Computed values

Crystal	Space group	System	Theory	Remark	Mean Fermi velocity ⟨vF⟩ [10⁵ m/s]
In	Cmcm	-	SG4	doubtful	13.88
NiAs-type TiSe	P63/mmc	+1% biaxial strain in the (11-20) plane	DFT (LDA)	doubtful	2.318